r²SCAN+U predicts that orthorhombic CuO8Os3 (Cmmm) has a shear modulus of 85.2 GPa and a Young's modulus of 228 GPa.

r²SCAN gives cubic PSbV6 (F4_132) a shear modulus of 112 GPa and a Young's modulus of 283 GPa.

r²SCAN gives Li3FeN2 (P-4m2) a shear modulus of 78 GPa and a Young's modulus of 188 GPa.

r²SCAN+rVV10 predicts that orthorhombic AuHg2Rh3Y2 (Pmmm) has a shear modulus of 55 GPa and a Young's modulus of 145 GPa.

r²SCAN+rVV10 predicts that orthorhombic CrITe (Pmmn) has a shear modulus of 18 GPa and a Young's modulus of 43 GPa.

r²SCAN predicts that NaMn3CrTe5 (Ama2) has a shear modulus of 23 GPa and a Young's modulus of 59 GPa.

r²SCAN+rVV10 gives trigonal In2NiTe4 (P-3m1) a shear modulus of 16 GPa and a Young's modulus of 40 GPa.

r²SCAN gives tetragonal Co2CuO4 (I4_1/amd) a shear modulus of 86 GPa and a Young's modulus of 229 GPa.

r²SCAN+U gives orthorhombic Ni4O8RhTa (Immm) a shear modulus of 66 GPa and a Young's modulus of 170 GPa.

r²SCAN predicts that cubic CoScTe (F-43m) has a shear modulus of 74 GPa and a Young's modulus of 184 GPa.

r²SCAN gives tetragonal Nb2PtRh4Ru (I4/mmm) a shear modulus of 160 GPa and a Young's modulus of 404 GPa.

r²SCAN+U+rVV10 gives rhombohedral Cl6MoNi (R-3) a shear modulus of 29 GPa and a Young's modulus of 71 GPa.

r²SCAN+rVV10 predicts that orthorhombic CaLiSi2 (Pnma) has a shear modulus of 36 GPa and a Young's modulus of 88 GPa.

r²SCAN gives orthorhombic Fe2Li5N4 (I222) a shear modulus of 68 GPa and a Young's modulus of 164 GPa.

r²SCAN+D4 gives cubic Ge3Sb2Se3 (Pm-3m) a shear modulus of 32 GPa and a Young's modulus of 82 GPa.

r²SCAN predicts that trigonal B4C3ReTa2TiW (P3m1) has a shear modulus of 257 GPa and a Young's modulus of 613 GPa.

r²SCAN gives cubic CaH6Pt (F-43m) a shear modulus of 14 GPa and a Young's modulus of 37 GPa.

r²SCAN predicts that orthorhombic Ca3Hf2O7 (Cmc2_1) has a shear modulus of 79 GPa and a Young's modulus of 201 GPa.

r²SCAN predicts that orthorhombic Al4Co3MnNi (Cmmm) has a shear modulus of 90 GPa and a Young's modulus of 228 GPa.

r²SCAN+U predicts that monoclinic Ge2O6SrV (C2) has a shear modulus of 55 GPa and a Young's modulus of 144 GPa.

GGA-PBEsol gives hexagonal FeNZr2 (P6_3/mmc) a shear modulus of 80 GPa and a Young's modulus of 208 GPa.

r²SCAN predicts that trigonal Gd3La13O23 (P3m1) has a shear modulus of 35 GPa and a Young's modulus of 97 GPa.

r²SCAN predicts that rhombohedral C9Sc2Ta7Zr2 (R-3m) has a shear modulus of 178 GPa and a Young's modulus of 434 GPa.

r²SCAN+U predicts that tetragonal AlK2NiO4 (I-4) has a shear modulus of 31 GPa and a Young's modulus of 80 GPa.